Task: estimate the DFT-r2SCAN result for CoNiAl2 [P4/mmm, #123].
Answer: formation energy -0.61 eV/atom

Task: estimate the DFT-r2SCAN result for the UFeAl2(1 1 2) surface [Cmcm, #63].
Answer: adsorption energy of F by r2SCAN -2.131 eV

Q: What does DFT-PBEsol give for Nd2Ni12P7 [P-6, #174]?
A: The shear modulus is 82 GPa and the Young's modulus is 214 GPa.

Task: estimate the DFT-r2SCAN result for interstitial P in Ta2Ge [Pnma, #62].
Answer: binding energy of one added P atom -1.83 eV, volume that one added P atom takes up 17.5 Å³ and change of the cell's net moment with one P atom added 0.00 μB